With ωB97X-D3(BJ), we obtain for gaseous MoCl5(OH) (name: pentachloro(hydroxo)molybdenum) a Hirshfeld charge on the Mo atom of 0.78 e, a least positive Hirshfeld charge on one Cl atom of -0.21 e, a most positive Hirshfeld charge on one Cl atom of -0.12 e and a Hirshfeld charge on the hydroxo ligand of -0.04 e.
With ωB97X-D3(BJ), we obtain for gaseous Mo(NtBu)Me2⁺ (doublet, cation of: (tert-butylimido)dimethylmolybdenum) a Hirshfeld charge on the Mo atom of 0.90 e, a Hirshfeld charge on the tert-butylimido ligand of 0.14 e, a Hirshfeld charge on each methyl ligand of -0.02 e, a Hirshfeld spin population on the Mo atom of 1.03, a Hirshfeld spin population on the tert-butylimido ligand of -0.09 and a Hirshfeld spin population on each methyl ligand of 0.03.
With ωB97X-D3(BJ), we obtain for gaseous Mo(EtCp)2H2 (name: bis(ethylcyclopentadienyl)dihydridomolybdenum) a Hirshfeld charge on the Mo atom of 0.35 e, a Hirshfeld charge on each ethylcyclopentadienyl ligand of -0.07 e and a Hirshfeld charge on each lone H on the central Mo of -0.10 e.
Calculations on gaseous Mo(NtBu)F⁻ (triplet, anion of: (tert-butylimido)fluoromolybdenum) with ωB97X-D3(BJ) yield a Hirshfeld charge on the Mo atom of -0.06 e, a Hirshfeld charge on the tert-butylimido ligand of -0.52 e, a Hirshfeld charge on the F atom of -0.42 e, a Hirshfeld spin population on the Mo atom of 2.12, a Hirshfeld spin population on the tert-butylimido ligand of -0.13 and a Hirshfeld spin population on the F atom of 0.01.
With ωB97X-D3(BJ), we obtain for gaseous Mo(OH)2⁺ (quartet, cation of: dihydroxomolybdenum) a Hirshfeld charge on the Mo atom of 1.03 e, a Hirshfeld charge on each hydroxo ligand of -0.02 e, a Hirshfeld spin population on the Mo atom of 2.95 and a Hirshfeld spin population on each hydroxo ligand of 0.02.
Calculations on gaseous MoCpCl(CO)2⁻ (doublet, anion of: dicarbonylchloro(cyclopentadienyl)molybdenum) with ωB97X-D3(BJ) yield a Hirshfeld charge on the Mo atom of 0.32 e, a Hirshfeld charge on the cyclopentadienyl ligand of -0.31 e, a Hirshfeld charge on the Cl atom of -0.43 e, a Hirshfeld charge on each carbonyl ligand of -0.29 e, a Hirshfeld spin population on the Mo atom of 0.64 and a Hirshfeld spin population on the cyclopentadienyl ligand of 0.10.
With ωB97X-D3(BJ), we obtain for gaseous Mo(NtBu)F2⁺ (doublet, cation of: (tert-butylimido)difluoromolybdenum) a Hirshfeld charge on the Mo atom of 1.11 e, a Hirshfeld charge on the tert-butylimido ligand of 0.24 e, a Hirshfeld charge on each F atom of -0.18 e, a Hirshfeld spin population on the Mo atom of 1.00, a Hirshfeld spin population on the tert-butylimido ligand of -0.06 and a Hirshfeld spin population on each F atom of 0.03.
Calculations on gaseous Mo(acac)2 (name: bis(acetylacetonato)molybdenum) with ωB97X-D3(BJ) yield a Hirshfeld charge on the Mo atom of 0.48 e, a Hirshfeld charge on each acetylacetonato ligand of -0.24 e, a Hirshfeld spin population on the Mo atom of 3.53 and a Hirshfeld spin population on each acetylacetonato ligand of 0.24.
With ωB97X-D3(BJ), we obtain for gaseous Mo(OH) (name: hydroxomolybdenum) a Hirshfeld charge on the Mo atom of 0.27 e, a Hirshfeld charge on the hydroxo ligand of -0.27 e, a Hirshfeld spin population on the Mo atom of 4.86 and a Hirshfeld spin population on the hydroxo ligand of 0.14.
Calculations on gaseous MoOCl(OtBu)⁻ (doublet, anion of: (tert-butoxo)chlorooxomolybdenum) with ωB97X-D3(BJ) yield a Hirshfeld charge on the Mo atom of 0.29 e, a Hirshfeld charge on the lone O on the central Mo of -0.47 e, a Hirshfeld charge on the Cl atom of -0.41 e, a Hirshfeld charge on the tert-butoxo ligand of -0.41 e, a Hirshfeld spin population on the Mo atom of 0.91 and a Hirshfeld spin population on the lone O on the central Mo of -0.03.
With ωB97X-D3(BJ), we obtain for gaseous MoSF3 (name: trifluorosulfidomolybdenum) a Hirshfeld charge on the Mo atom of 0.88 e, a Hirshfeld charge on the S atom of -0.18 e, a Hirshfeld charge on each F atom of -0.23 e, a Hirshfeld spin population on the Mo atom of 0.77, a Hirshfeld spin population on the S atom of 0.08 and a Hirshfeld spin population on each F atom of 0.04.
With ωB97X-D3(BJ), we obtain for gaseous Mo(dmae)⁻ (quintet, rearranged, anion of: (2-dimethylaminoethoxo)molybdenum) (remark: a ground state's spin is unsure) a Hirshfeld charge on the Mo atom of -0.51 e and a Hirshfeld spin population on the Mo atom of 3.86.